Ag1 Al4 Cu15 [P4/mmm, tetragonal]
functional: DFT-PBEsol
incompressibility: 152 GPa